Calculated properties

Compound, Symmetry, Case, Functional, Remark, Result
Ga3AlNAs3, Cm, -, AM05, -, V/N 20 Å³ per atom
ordered Ge₁.₅Si₁.₅N₄, P-6, "biaxial ε∥ = +0.5%, (0001) plane", PET-OMat-S+D3(BJ) (machine-learned potential), -, V/N 11 Å³ per atom
ScYTa₂O₈, C2, -, GGA-PBEsol, doubtful, electron effective mass m* 1.40 m₀
Ti₃HfCN₃, R3m, "biaxial ε∥ = +1%, (0001) plane", PET-OMat-S (machine-learned potential), -, E(ε) − E(0) 3.219 meV/atom; average in-plane stress (tensile positive) 4.945 GPa